DFT results

According to DFT (PBEsol), Zr6AgZn [Pm-3] has a N(E) within ~0.2 eV of EF of 1.114 states/eV per atom.

According to r2SCAN meta-GGA, CuCNS [P63mc] has an effective mass of electrons of 0.76 m₀.

At the optB88-vdW level, Nb3Ta2Te4 [Cm] shows a calculated VBM–CBM gap of 0.00 eV.

According to MACE-MPA-0 (machine-learned potential), ordered La2GeS0.5Se0.5 [Cmmm] has a total energy with respect to the P2/m-ordered phase of -37.41 meV per atom.